Calculated properties

Σ5 (310)[001] symmetric tilt grain boundary of Cu3Au-type Al₃Sc with substitutional Mg on Al sites, areal solute density 0.95 atoms/nm²
functional: r2SCAN + Landauer transport
remark: this method missed its lab check on pure metals' clean boundaries; may not be converged
added area-specific resistance vs. the undoped boundary: 0 fΩ m²
specific resistance (resistance × area): 1.79 fΩ m²
electron reflection coefficient R (mean): 50.9 %
Landauer conductance per unit area: 0.2845 ×10¹⁵ S/m²

thermal ALD of Ir on Ir(211) using Ir(EtCp)(COD) and HCOOH, doses: 10 Pa for 2 s then 100 Pa for 10 s, with 5 s purges, cod: 1,5-cyclooctadiene
functional: a mean-field microkinetic model on r2SCAN+rVV10//rev-vdW-DF2 (worse than guessing on published processes)
remark: this model missed its lab check; every site acts as a step edge in the model; the precursor already loosens a ligand as it lands; the model has no sink for the precursor's carbon, so any that stays limits growth; no growth of Ir, with solid C favoured; that may be false, as this functional puts deposition too far uphill
net Ir atom uptake per ALD cycle at 100 °C: 0.00 atoms/nm²
net Ir atom uptake per ALD cycle at 200 °C: 0.00 atoms/nm²
net Ir atom uptake per ALD cycle at 300 °C: 0.00 atoms/nm²

SiI₂CH₂CHCH₂(a) → SiICH₂CHCH₂(a) + I(a) on CoSi₂(110)-Co/Si
functional: r2SCAN+rVV10//rev-vdW-DF2
remark: not checked against measurements; the surface itself rearranges
reaction energy relative to isolated adsorbed species, without coadsorbate interactions: -0.20 eV

one Se atom on a suspended h-BN monolayer with an SW defect, inequivalent top and bottom sides of the relaxed defect, top assigned to one of them by convention
functional: HSE06-D3(BJ) on r2SCAN+rVV10 geometries
remark: r2SCAN+rVV10 missed the one such barrier measured; bonds of the sheet break open; new bonds form within the sheet; the atom heals the defect; partly strain, at r2SCAN+rVV10's lattice constant
energy at the translocation transition state referenced to the gas-phase atom: 0.31 eV
saddle-point energy for passage through the sheet, relative to the pristine-sheet adatom: 0.78 eV

hydroxyl-covered wurtzite-type ZnO(0001) bearing 5.6 bridge-bonded OH groups per square nanometer, surface Zn atom (bonded to 4 O; 1.3 Å below the adsorbate-free surface's top heavy atom; one of 3 alike) beside intact adsorbed SiHCl3, adsorbate coverage of 0.92 per nm²
functional: PBEsol ΔSCF on r2SCAN+rVV10 geometries
remark: its lab check passed, but had no case like this; the slab has an unscreened polarization field; the slab's own field lowers the top's lines by roughly 0.2 eV against the substrate's; its calibration, in a metal, may not carry over; at best metastable, as a reacted form is lower; a bond of the surface opens
BE(Zn 2p3/2) relative to E_vac of the surface prior to adsorption (single-line experimental calibration): 1024.63 eV

bixbyite indium oxide, cobalt substituting for indium (Co_In), In site, CN = 6 (O), d_avg = 2.18 Å, M = 4 μB (q = 0), 3 μB (q = -1)
functional: HISS
remark: such values missed their lab check
ΔE_rel at q = 0, initial geometry q = -1: 1.01 eV
electron–phonon coupling strength (Huang–Rhys factor) in charge state 0, from the geometry of charge state -1: 18
energy of the effective phonon mode at charge 0, 1D configuration coordinate for the 0/-1 transition: 51 meV
ΔE_rel at q = -1, initial geometry q = 0: 1.02 eV
electron–phonon coupling strength (Huang–Rhys factor) in charge state -1, from the geometry of charge state 0: 20
energy of the effective phonon mode at charge -1, 1D configuration coordinate for the 0/-1 transition: 47 meV

amorphous InGaZnO₄ surface carrying 6.9 × 10¹⁴ OH/cm², band of the O-H stretch of weakly hydrogen-bonded OH bonded to Ga and In (one mode per cell) at the reacting site after the step O-SiH2(NEt2)* + H2O → O-SiH2(OH)* + HNEt2 (earlier: SiH2(NEt2)2 binds at O-H and loses NEt2 as HNEt2), simulation cell of 1.2 nm²
functional: r2SCAN+rVV10
remark: such values missed their lab check in r2SCAN+rVV10; one small patch, and a learned potential made the glass; the product may have lower forms; rough for a hydrogen-bonded group
anharmonic frequency (Morse estimate): 3497 cm-1

splitting of Ru(CH₂CHCHCH₂)(CO)₃* into co-products Ru(CH₂CHCHCH₂)(CO)₂* and CO* on the (0001) face of ruthenium
functional: harmonic transition-state theory on r2SCAN+rVV10//rev-vdW-DF2
remark: the same calculation in rev-vdW-DF2 missed its lab check on barriers; a ligand is bound by another atom than usual
log₁₀ of the forward rate constant kf (s⁻¹) at 200 °C: 6.1
log₁₀ of the forward rate constant kf (s⁻¹) at 300 °C: 7.5
log₁₀ of the forward rate constant kf (s⁻¹) at 400 °C: 8.5

α-Ga2O3 (R-3c) with Sn on 6.25% of the Ga sites (2.6×10²¹ cm⁻³), periodic array of neutral dopants, at the undoped r2SCAN lattice, no spin-orbit coupling
functional: TASK on r2SCAN geometries
remark: not checked against measurements
v_doped/v_undoped (band velocity at the Fermi surface, supercell folding corrected): 0.95
Fermi-surface spectral weight of the unfolded band: 71 %
Sn-derived fraction of the band at the Fermi level EF: 21 %
site-projected band weight at the Fermi surface (replaced atom, before doping): 3.3 %

bare Mo(110) surface, O atom (bonded to C, and to Mo of the surface) of intact adsorbed Cr(CO)6, adsorbate coverage of 0.89 per nm²
functional: r2SCAN ΔSCF on r2SCAN+rVV10 geometries
remark: not checked against measurements
O 1s BE shift (after adding the work function of the surface without adsorbates, reference: O attached to C in Cr(CO)₆ vapor): -4.75 eV
O 1s BE shift, initial-state part (adsorbate-free surface WF added, reference: O bonded to C in gas-phase Cr(CO)₆): -1.44 eV
O 1s BE shift due to final-state effects, referenced to O bound to C in Cr(CO)₆ vapor (WF of the adsorbate-free surface added to the BE): -3.31 eV

a 4-atom Rh cluster on bare hexagonal La2O3(0001), unreacted with the surface
functional: HSE06+D3(BJ)//r2SCAN+rVV10
remark: the same calculation in r2SCAN+rVV10 missed its lab check; the program warned about an electronic state
E(heaped or upright) − E(flat-lying): -0.03 eV

adsorbate-free GaP(110), reaction AsH2C(CH3)3(g) → AsHC(CH3)3* + H* (dissociative adsorption; AsHC(CH3)3 goes to the Ga atom and H to the P atom) at two bonded surface atoms (bare Ga and bare P), simulation cell of area 1.25 nm²
functional: transition-state theory on r2SCAN+rVV10
remark: this method missed its lab check on barriers
log10 surface reaction rate constant (s⁻¹, from the adsorbed state, 400 °C): 5.5
log10 surface reaction rate constant (s⁻¹, from the adsorbed state, 550 °C): 6.9
log10 surface reaction rate constant (s⁻¹, from the adsorbed state, 700 °C): 7.9

clean Au(111) surface after uptake of 4.6 O atoms/nm², reaction O(g) → O(surface), cell area 0.87 nm²
functional: RPBE//r2SCAN+rVV10
remark: r2SCAN+rVV10 missed its lab check; a rebuilt layer, which a real surface needn't reach
mean reaction energy between zero coverage and this coverage: -2.52 eV

H-terminated diamond(111) with a single H on every uppermost C atom, etch step (*C)3CH + CF3(g) → (*C)3C• + CHF3(g) (CF3• taking H), in-plane cell area of 0.88 nm²
functional: transition-state theory on HSE06-D3(BJ)//r2SCAN+rVV10 with a ωB97M-V cluster correction
remark: r2SCAN+rVV10 missed its lab check on barriers; semilocal DFT tends to lower or remove radicals' barriers
log10 of the reaction rate per free site in s⁻¹ from the gas phase at 1 Torr and 25 °C: -0.3
log10 of the reaction rate per free site in s⁻¹ from the gas phase at 1 Torr and 250 °C: 0.8
log10 of the reaction rate per free site in s⁻¹ from the gas phase at 1 Torr and 600 °C: 1.7
log10 of the elementary-step rate constant in s⁻¹ from the adsorbed state at T = 25 °C: 7.8
log10 of the elementary-step rate constant in s⁻¹ from the adsorbed state at T = 250 °C: 9.5

H/Si(100)-(2×1) (two H per dimer, one on each atom), one impact of a neutral 25 eV Kr atom, normal incidence, aimed 0.1 Å from the highest Si atom, on a line passing 0.58 Å from an H 1.4 Å above the top and 0.10 Å from an Si at the top, slab at 0 K, at the moment of greatest force on the projectile
functional: r2SCAN molecular dynamics
remark: one trajectory, not a mean
projectile force F_proj: 17.9 eV/Å
instantaneous distance of the projectile from the nearest silicon atom: 1.83 Å
depth z of the projectile (z = 0 at the topmost host atom, z > 0 below): -1.27 Å
E_kin of the projectile: 11.03 eV

3C-SiC [F-43m], Au on Si's site, 3C polytype, charge +1, spin 1, about C1 symmetry, nucleus: Si with 4 C at 1.87 to 1.88 Å, 1.87 Å from the atom with the most spin
functional: DD-PBE0 on HSE06 geometries
remark: the ground state is unsure
net unpaired spin inside the atomic Voronoi polyhedron: 0.009 electrons